compound & space group & case & method & remark & result \\
\hline
alpha-Ge & - & antimony–oxygen complex (Sb_Ge–O_i), defect charge +1, point-group symmetry C1, measured lattice constants & r²SCAN & - & mean distance from O to 2 Ge neighbours (for the defect's O, 64-site cell, one k-point) 1.779 Å; net spin moment 0 μB \\
4H-SiC (P63mc) doped with beryllium to 1.3×10²¹ cm⁻³ (2.78% of the silicon sites) & - & ordered array of neutral impurities on hexagonal (h) sites, 4 nearest-neighbor C, pure host's r2SCAN lattice, local symmetry 3m, spin-orbit coupling neglected & LAK on r2SCAN geometries & not checked against measurements; another form is close in energy, and other methods may prefer it & Fermi level below the valence band edge (undoped host with as many holes in rigid bands) 0.314 eV; density of states at the Fermi level (undoped host with as many holes in rigid bands) 1.3e+22 per eV per cm³ \\
YAG (Y3Al5O12) & Ia-3d, no. 230 & rhodium dopant on an yttrium site & HSE & less sure for a partly filled d or f shell; the host's gap may be too narrow & transition level above valence band (+2/+1) 0.53 eV; transition level below conduction band (+2/+1) 5.75 eV; transition level above valence band (+1/0) 1.80 eV; transition level below conduction band (+1/0) 4.48 eV; transition level above valence band (0/-1) 2.84 eV; transition level below conduction band (0/-1) 3.44 eV \\
α-Al2O3 & R-3c & C on Al's site, net spin 1 μB at charge 0 and 0 μB at charge -1 & DD-r2SCAN & it has rearranged away from the named sites & mass-weighted displacement ΔQ between the charge states (0/-1) 2.59 amu^½ Å; largest displacement of an atom between the charge states (0/-1) 0.35 Å \\
the reaction W(cyclo[CCHCHCHCH])* → W* + cyclo[CCHCHCHCH]* on W(110) & - & - & harmonic transition-state theory on RPBE//rev-vdW-DF2 & an adsorbate's ring lies on the surface, and has nearly left its metal; no saddle, and the path may rise further & log10 of the forward rate constant in s⁻¹ (200 °C) 7.5; log10 of the forward rate constant in s⁻¹ (300 °C) 8.3; log10 of the forward rate constant in s⁻¹ (400 °C) 8.9 \\
(111) surface of copper, initially bare, with 6.1 hydrogen atoms added per square nanometer & - & recoil ejection of Cu from the surface, kick along the outward normal to the Cu atom, which has 9 Cu-Cu and 2 Cu-H bonds to the surface and lies 0.94 Å below the highest atom, 0.66 nm² cell at 0 K, one trajectory after a recoil of 5.279 eV, the departing fragment being the kicked atoms with any ligands that hung on them, less any that have broken away & r2SCAN molecular dynamics & - & magnetic moment within the departing fragment's atomic spheres (at 134.28 fs) 0.00 μB; magnetic moment within the departing fragment's atomic spheres (at 181.59 fs) 0.00 μB \\
C1 Si1 & P63mc, no. 186 & Sn_Si at an a-type edge threading dislocation, 4H form, slip vector 1/3⟨11-20⟩ on (1-100), line sense along [0001], best core structure found by energy, defect repeat distance along the line 10.1 Å & HSE06 on r2SCAN geometries & not checked against measurements & most stable charge state (at the core, Fermi level at mid-gap) 0.00 e; most stable charge state (in the bulk, Fermi level at mid-gap) 0.00 e \\
bond scission of adsorbed Ru(CH2CHCHCH2)(CO)3 that gives Ru(CH2CHCHCH)(CO)3* and H* on ruthenium (0001) & - & - & rev-vdW-DF2 & this method missed its lab check; a ligand is bound by another atom than usual & activation barrier from the adsorbed reactant 0.29 eV \\
polar orthorhombic ZrO2 (space group 29) with cation-site Lu at 6.25% and compensating O vacancies on 1.56% of the O sublattice & - & (001) film, equibiaxial strain 0%, one SQS realization (Zr30Lu2O63), lowest unconstrained path found for polarization switching in 32 f.u. & r2SCAN+rVV10 & not checked against measurements & switching barrier 28.3 meV per formula unit \\
hydrolytic Si–O bond scission of Si(OH)3-OH by H3O⁺ in aqueous acid & - & 4 extra explicit H2O, [etchant] = 1 M, associative pathway & ωB97M-V/SMD//B3LYP-D4 & this method missed its lab check; probably too high, as the hydronium must stay beside the bond & Gibbs energy of the reactant complex relative to the separated reactants (25 °C) 27.5 kJ/mol; Gibbs energy of the intermediate relative to the separated reactants (adduct, 25 °C) 63.2 kJ/mol; Gibbs energy of the second transition state relative to the separated reactants (Si-O breaks and 2 H transfers, 25 °C) 68.9 kJ/mol; Gibbs energy of the product complex relative to the separated reactants (25 °C) 19.8 kJ/mol \\
the aqueous cleavage of the Si-N bond of SiF3-N(SiH3)2 (a cluster model of silicon nitride) by H3PO4 & - & 2 further explicit waters, etchant at 1 mol/L, an alternative to the lowest path found, associative path & LC-ωPBE-D3(BJ)/SMD//B3LYP-D4 & this method missed its lab check; ωB97M-V's Si-N barriers are far below those from measured etch rates & Gibbs energy barrier at 25 °C (largest rise from the reactants or any minimum reached first) 34.5 kJ/mol \\
a 5-layer stack of MoSe2 in AbA BcB CaC BcB CaC stacking & - & sites lettered from the bottom, anions in capitals & optB86b-vdW & not checked against measurements & lattice constant (fixed at the lone layer's) 3.291 Å; electrostatic potential step (vacuum above minus below) -105.0 mV; out-of-plane 2D polarization (positive upward) -0.930 pC/m \\
V_Ga + H near the Al2O3/In0.5Ga0.5As(001) interface with As termination & - & 5.4 Å below the upper Al2O3/As-terminated In0.5Ga0.5As(001) interface (interface 1), in the In0.5Ga0.5As & HISS & one site in one model; a metastable level in HSE06; includes a wider rearrangement of the stack; the same calculation in HSE06 missed its lab check & transition level above valence band of In0.5Ga0.5As (+2/+1) 0.37 eV; transition level above valence band of In0.5Ga0.5As (+1/0) 0.26 eV; transition level above valence band of In0.5Ga0.5As (0/-1) 0.41 eV \\
amorphous InGaZnO4 generated with a cooling rate of 3 K/ps & - & In atom (neighbours O at 2.07, 2.16, 2.23 and 2.24 Å; nearest metal In at 3.17 Å; 1.92 Å from the defect) with the most spin in its sphere at an O vacancy holding one H (charge 0; as H on metal; the missing O was bonded to 2 In and 1 Zn; nearest metals In at 1.9 Å, In at 2.1 Å, Zn at 2.1 Å, Ga at 3.3 Å and Zn at 3.4 Å) & HSE06 on r2SCAN geometries & a learned potential made the glass; it may ionize in a larger cell; this form is never the stable one in HSE06 & net s spin on the atom (in its PAW sphere) 0.132 electrons; net p spin on the atom (in its PAW sphere) 0.051 electrons; net d spin on the atom (in its PAW sphere) 0.005 electrons \\
Hf1 O4 Zr1 & Pc, no. 7 & silicon–tungsten complex (Si_Hf–W_Hf), ordered alloy, lowest-energy configuration for each charge state & DD-r2SCAN & the supercell may bias an open shell's anisotropy; not checked against measurements & slope of the formation energy with tensile biaxial strain in the (001) plane (charge 0) -74 meV/%; slope of the formation energy with tensile strain under uniaxial stress along [100] (charge 0) -64 meV/% \\
c-BN & - & chromium dopant on a boron site, charge 0, spin 3/2, about C2v symmetry, nucleus: B with 4 N at 1.53 to 1.58 Å, 2.6 Å from the atom with the most spin, mean of 2 alike & HSE & in a test radical the isotropic part was over 25% off the all-electron value & isotropic ¹¹B hyperfine coupling a 5.28 MHz; axial ¹¹B hyperfine coupling b (A∥ = a + 2b) 1.34 MHz \\
Si(110) slab with H atoms on the remaining surface sites & - & band of the Ge-Si stretch of SiH2 bonded to Cl and Ge (one mode per cell) at the reacting site after the step SiH2Cl2(g) → SiH2Cl* + Cl* (at two bonded surface atoms (bare Si and bare Ge)), 1.3 nm² per periodic cell & rev-vdW-DF2 & the product may have lower forms & mean length of the stretching bonds 2.416 Å \\
ligand-exchange pathway from TiI4 + GeH4 to TiHI3 + GeH3I in the gas phase & - & - & CCSD(T)//ωB97X-D3(BJ) & not checked against measurements; its basis overbinds saddles with such heavy atoms, so the barrier is probably too low & activation enthalpy at 298 K (from separated reactants, singlet path) 126.1 kJ/mol \\
a 2-atom In cluster on α-cristobalite SiO2(101) with 2.4 OSiMe3 and 2.4 OH per nm² & - & lowest form found, unreacted with the surface & rev-vdW-DF2 & the same calculation in r2SCAN+rVV10 missed its lab check; an atom lies within the surface; may include a change of the surface itself; includes the cost of raising sunken adatoms to the surface; the flat form isn't level & binding energy per atom against isolated adatoms (positive if bound) 0.33 eV; energy to detach one atom as an isolated adatom 0.67 eV \\
polar orthorhombic (Pca21) Hf0.5Zr0.5O2 with Sn on 6.25% of the cation sites & - & (111) film at -2% biaxial strain, one quasi-random Hf15Zr15Sn2O64 cell, uniform polarization reversal through the tetragonal structure & r2SCAN+rVV10 & - & volume per cation site (at the transition state) 33.31 Å³; theoretical band gap (at the transition state) 4.47 eV \\
TaCl5 on a free-standing WS2 monolayer & - & molecular adsorption, coverage 0.72 nm⁻² & RPBE-D3//r2SCAN+rVV10 & not checked against measurements & adsorption energy (negative if bound) -0.54 eV \\
perovskite CaTiO3 with 4 Na for Ca and 4 Ta for Ti in 8 formula units & - & one quasi-random cell, stress-free, space group P1 & DD-PBE0 on r2SCAN+rVV10 geometries & not checked against measurements & theoretical band gap 4.19 eV \\
HfF4(-111) & - & reaction Hf(C2H5)3* + F* → Hf vacancy + HfF(C2H5)3(g) at a top Hf atom (originally bonded to 6 F), 1.78 nm² slab cell & HSE06-D3(BJ)//r2SCAN+rVV10 & not checked against measurements & desorption energy of the etch product 2.34 eV \\
Ta(NtBu)(NEt2)3 adsorbed on bare TiN(111), ending in Ti & - & coverage 0.68 per nm², intact & rev-vdW-DF2 & may include a change of the slab's magnetic state; at best metastable, as a reacted form is lower in r2SCAN+rVV10 & shortest bond from adsorbate Ta to surface Ti 2.88 Å \\
slab of Pca2_1 Hf0.5Zr0.5O2(111) in contact on both sides with the (111) surface of short-circuited platinum electrodes & - & 6 cation planes thick, ordered alloy, fcc Pt strained to fit the film, abrupt single-domain model, polarization counted from cubic fluorite, polarized from bottom to top, with one O vacancy just above cation plane 4 from the bottom (by its place in the cubic fluorite), on a site that is fourfold in the bulk, one per 45 Å², neutral cell, planes counted from the interface that the polarization points away from & r2SCAN+rVV10 & not checked against measurements; an electrode reconstructed & defect-induced band shift relative to the Fermi level in cation plane 1 -0.34 eV; defect-induced band shift relative to the Fermi level in cation plane 2 -0.63 eV; defect-induced band shift relative to the Fermi level in cation plane 3 -1.04 eV; defect-induced band shift relative to the Fermi level in cation plane 4 -0.95 eV; defect-induced band shift relative to the Fermi level in cation plane 5 -0.79 eV; defect-induced band shift relative to the Fermi level in cation plane 6 -0.32 eV \\
rhombohedral Bi2Te3 & - & zirconium dopant on a bismuth site & HSE & a further charge may be stable; this method missed its lab check & highest stable charge 1 e; lowest stable charge 0.00 e \\
C & Fd-3m & Be on C's site next to S on C's site, charge 0, atom: C with 3 C at 1.51 to 1.52 Å and 1 Be at 1.61 Å, 1.6 Å from the defect & HSE06 ΔSCF on r2SCAN geometries & such values missed their lab check; one k-point can split like atoms by about 0.3 eV & core-level C 1s binding-energy shift (relative to the perfect crystal) -2.29 eV \\
bare CoSi2(111), ending in a Si-Co-Si trilayer & - & ordered monolayer of the carboxylic acid C11H5F17O2 (R-COOH → RCOO* + ½ H2, R = 1H,1H,2H,2H-perfluorodecyl), 2-molecule cell, 3.28 molecules/nm² & r2SCAN+rVV10 on rev-vdW-DF2 geometries & this kind of calculation missed its lab check; such changes were mostly too negative & change in work function on coating -0.55 eV \\
diffusion of the pair of substitutional Mo and a vacancy on Al sites in bulk Al3Sc & - & - & GGA-PBEsol & the same calculation in r2SCAN missed its lab check & migration barrier 1.96 eV \\
the gas-phase protolysis TiF4 + CH3CH2OH → Ti(CH3CH2O)F3 + HF & - & - & transition-state theory with Eckart tunneling on ωB97M-V//ωB97X-D3(BJ) & this method missed its lab check on rates & log10 of the rate constant in cm³ molecule⁻¹ s⁻¹ (100 °C, high-pressure limit) -16.7; log10 of the rate constant in cm³ molecule⁻¹ s⁻¹ (200 °C, high-pressure limit) -16.2; log10 of the rate constant in cm³ molecule⁻¹ s⁻¹ (300 °C, high-pressure limit) -15.8; log10 of the rate constant in cm³ molecule⁻¹ s⁻¹ (400 °C, high-pressure limit) -15.6 \\
clean Ge(001)-(2×1) & - & reaction S (adatom) + Ge (top layer) → S (top layer) + Ge (adatom) (an adatom's exchange into the top layer), in-plane supercell area 2.56 nm² & RPBE//r2SCAN+rVV10 & not checked against measurements & reaction energy 0.33 eV; reaction energy (to the product, at the best site found) -0.16 eV \\
HF-dosed β-Si3N4(0001) with 6.0 nm⁻² OH and 6.0 nm⁻² NH, at HF coverage 2.7 nm⁻² & - & 1.50 nm² slab cell & HSE06//r2SCAN+rVV10 & a rebuilt layer, which a real surface needn't reach; the starting surface has a lower form & shift of the vacuum level from the unmodified surface (against the potential deep in the slab) -1.16 eV \\